{"compound": "diamond cubic Si", "space_group": "Fd-3m", "system": "B on Si's site next to interstitial Cr, charge 0, C3v symmetry, atom: the defect's B, with 4 Si and 1 Cr as neighbours", "method": "r2SCAN meta-GGA", "remark": "further local modes may be missing", "highest single-atom vibrational wavenumber with all other atoms frozen [1/cm]": 644, "ν̃_E (intermediate-stiffness axis, all other atoms fixed) [1/cm]": 457, "single-atom vibrational frequency in the softest direction with all other atoms frozen [1/cm]": 452}
{"compound": "cubic diamond (carbon)", "system": "substitutional Si atom next to a substitutional N atom, charge 0, Cs symmetry, atom: the defect's N, with 2 C and 1 Si as neighbours", "method": "RPBE at r2SCAN's lattice", "highest single-atom vibrational wavenumber with all other atoms frozen [1/cm]": 1056}
{"compound": "zinc-blende cadmium(II) telluride", "system": "P on the Te site next to Cl on the Te site, charge 0, Cs symmetry, atom: the defect's P, with 4 Cd as neighbours", "method": "r2SCAN meta-GGA", "highest single-atom vibrational wavenumber with all other atoms frozen [1/cm]": 307, "ν̃_E (intermediate-stiffness axis, all other atoms fixed) [1/cm]": 291, "single-atom vibrational frequency in the softest direction with all other atoms frozen [1/cm]": 265}
{"compound": "cubic aluminium arsenide", "system": "H interstitial next to Be on the Al site, charge 0, C3v symmetry, atom: the defect's H, with 1 As and 1 Be as neighbours", "method": "r2SCAN meta-GGA", "highest single-atom vibrational wavenumber with all other atoms frozen [1/cm]": 2101, "ν̃_E (intermediate-stiffness axis, all other atoms fixed) [1/cm]": 383, "single-atom vibrational frequency in the softest direction with all other atoms frozen [1/cm]": 378}